Computed values

hexagonal AlVTiN (P-6m2, hexagonal), on the lattice of TiTaAlN; MS2; theoretical bandgap energy 0.0 eV